ordered AgInSe₁.₅Te₀.₅ (C2, #5), phosphorus atom occupying a tellurium lattice site, 1/4 substitution by HSE06 -> calculated max. energy gap near E_F 0.705 eV, calculated electronic gap between occupied and empty levels 0.000 eV
NaY3SiS7 (P63), neutral Si interstitial, 24-atom cell by HLE17 -> calculated max. energy gap near E_F 1.347 eV, calculated electronic gap between occupied and empty levels 1.347 eV